Simulation summary

Compound, Case, Functional, Remark, Lower limit of log10 of the uptake rate on TiN(100) over that on SiO2 (150 °C), Lower limit of log10 of the uptake rate on TiN(100) over that on SiO2 (250 °C), Lower limit of log10 of the uptake rate on TiN(100) over that on SiO2 (350 °C), Upper limit of log10 of the uptake rate on TiN(100) over that on SiO2 (150 °C), Upper limit of log10 of the uptake rate on TiN(100) over that on SiO2 (250 °C), Upper limit of log10 of the uptake rate on TiN(100) over that on SiO2 (350 °C)
bare TiN(100) versus amorphous SiO2 with 4.1 OH per nm², "initial uptake of bis(cyclopentadienyl)ruthenium after the inhibitor 3-hexyne (100 Pa; a layer with a one-molecule gap in each cell wherever it stays), precursor at 10 Pa", transition-state theory on rev-vdW-DF2//r2SCAN+rVV10 (no better than guessing on published processes), "this method missed its lab check on sticking probabilities; first steps on ideal surfaces, not a film's selectivity; one patch of a glass that a learned potential made; the limits are for a further step that takes 1 s or no time; the slab has a lower form; this approach missed its lab check on selectivity; uptake on TiN(100) is rough", 5.2, 3.4, 1.0, 10.3, 7.5, 3.4